strontium cyanate (R3c) by HSE06 → calculated least direct gap 5.40 eV, calculated band gap with spin-orbit coupling 5.38 eV
Rb3YF6 (I4/mmm) by r²SCAN0 → calculated least direct gap 8.22 eV, density 3.26 g/cm³, energy above competing phases 112 meV/atom
Ba4Bi2O (I4mm) by HSE06 → calculated least direct gap 1.11 eV
SrAg2GeS4 (I222) by HSE06 → calculated least direct gap 1.80 eV, density 4.58 g/cm³, energy above competing phases -19 meV/atom [experiment: SrAg2GeS4 (tetragonal, I-42m): density 4.688 g/cm³ (calculated from X-ray cell)]
ScVO2(SeO3)2 (P21/c) by HSE06 → calculated least direct gap 4.07 eV, density 3.54 g/cm³, energy above competing phases 7 meV/atom [experiment: density 3.938 g/cm³ (α, calculated from X-ray cell)]
Ag2CdSiSe4 (Pmn2_1) by HSE06+D3 → calculated least direct gap 1.58 eV, density 5.67 g/cm³, energy above competing phases 10 meV/atom
CsMn2V2O7Cl (Pma2) by r²SCAN+U → calculated least direct gap 2.21 eV, calculated band gap with spin-orbit coupling 2.19 eV
MgHgSi2P4 (I-4) by r²SCANh → calculated least direct gap 2.29 eV, calculated band gap with spin-orbit coupling 2.26 eV, density 4.03 g/cm³, energy above competing phases -5 meV/atom